Simulation summary

1. TiCu2 (space group P6/mmm, #191): EAM (force field) (remark: without LO-TO splitting) highest phonon wavenumber at q = 0 (without LO–TO splitting) 238 cm^-1
2. FrLi3S2 (space group P-3m1), +2% biaxial strain in the (10-10) plane: PBEsol (remark: without LO-TO splitting) highest phonon wavenumber at q = 0 (without LO–TO splitting) 658 cm^-1
3. MgCd3Te4 (space group P3m1, #156), +1% uniaxial strain along [1-100]: r2SCAN (remark: without LO-TO splitting) highest phonon wavenumber at q = 0 (without LO–TO splitting) 257 cm^-1
4. Ta2W3Nb2 (space group R-3m, #166): PET-MAD-S 1.6 (machine-learned potential) (remark: without LO-TO splitting) highest phonon wavenumber at q = 0 (without LO–TO splitting) 194 cm^-1
5. C2F4S2 (space group P21/c, #14): HSE06+D3(BJ) (remark: doubtful: it relaxed to a cell whose proportions differ from the given one's by over 8%; without LO-TO splitting) highest phonon wavenumber at q = 0 (without LO–TO splitting) 1181 cm^-1
6. Ba2GaNbO6 (space group Fm-3m), -3% biaxial strain in the (111) plane: r2SCAN (remark: without LO-TO splitting) highest phonon wavenumber at q = 0 (without LO–TO splitting) 817 cm^-1
7. Sn4GeS4Se6 (space group P3m1): rVV10 (remark: without LO-TO splitting) highest phonon wavenumber at q = 0 (without LO–TO splitting) 303 cm^-1
8. Cd3HgZn2Te6 (space group Cm, #8): HSE06 (remark: without LO-TO splitting) highest phonon wavenumber at q = 0 (without LO–TO splitting) 176 cm^-1